Computed values

As$_{10}$Au$_3$Ba$_6$Cu$_9$Zn$_2$ [No. 3], far pair
functional: PET-MAD-S 1.6 (machine-learned potential)
E(pair) − E(isolated defects): 0.716 eV

Al$_3$Fe$_2$ [No. 139]
functional: PBEsol
electronic DOS in a window of about ±0.2 eV centered on the Fermi energy: 0.907 states/eV per atom
spin polarization around the Fermi energy: -21.47 %
Voigt–Reuss–Hill shear modulus: 105.6 GPa
VRH-averaged elastic modulus E: 261.2 GPa
elastic tensor component C$_{11}$: 277.4 GPa
elastic tensor component C$_{12}$: 132.3 GPa

RbAlO2 [I-42d], (110) surface, 7.9 Å film
functional: PBEsol
surface energy σ: 1.18 J m-2

Al$_4$Co$_2$NiRu [No. 123], neutral missing Al atom, 32-atom cell, from the pure elements
functional: r2SCAN
defect formation enthalpy ΔH$_f$: 3.72 eV

IrNi$_5$(010) slab [No. 8], 7.6 Å film
functional: vdW-DF
remark: doubtful: it includes the strain energy of another functional's geometry
surface energy σ: 2.35 J m-2

AsMnMo [No. 216]
functional: PET-OMat-S (machine-learned potential)
Voigt–Reuss–Hill shear modulus: 87.08 GPa
VRH-averaged elastic modulus E: 224.2 GPa
elastic tensor component C$_{11}$: 300.3 GPa
elastic tensor component C$_{12}$: 113.2 GPa
elastic tensor component C$_{44}$: 83.04 GPa
Hill-averaged Poisson ratio: 0.287

CdGeO$_3$(001) slab [No. 15], 5.3 Å film
functional: N12-SX
remark: doubtful: it includes the strain energy of another functional's geometry
surface energy σ: 0.72 J m-2

AuPt(100) slab [No. 129], 11.2 Å film
functional: HSE06
work function: 5.04 eV